Simulation summary

| formula | space group | system | theory | isotropic part of the beryllium-9 hyperfine coupling tensor [MHz] | axial component b of the beryllium-9 hyperfine tensor (A∥ = A_iso + 2b) [MHz] | CQ(⁹Be) [MHz] | Voronoi spin population of the atom [electrons] |
|---|---|---|---|---|---|---|---|
| carbon | Fd3̄m | beryllium-beryllium pair (Be_C–Be_C), charge 0, spin 1, about C3v symmetry, nucleus: Be with 6 C at 1.60 to 2.04 Å and 1 Be at 1.86 Å, part of the defect, 3.12 Å from the atom with the most spin | r²SCAN on HSE06 geometries | 0.89 | 0.55 | 2.27 | 0.044 |